Crystal & Case & Functional & Remark & Energy separation from the monolayer WS₂ VBM up to the (+2/+1) transition level [eV] & Energy separation from the monolayer WS₂ VBM up to the (+2/0) transition level [eV] \\
\hline
an O vacancy near the interface of amorphous HfO2 on monolayer WS2 & 6.1 Å into the amorphous HfO2 from interface 2, at a site bonded to 3 Hf & TASK & one site in one model; one charge is only metastable; a nearby site is lower; a lower state of another sort isn't counted; not converged with the cell's size; a lower structure may be missing; the same calculation in HSE06 missed its lab check & 3.35 & 3.04 \\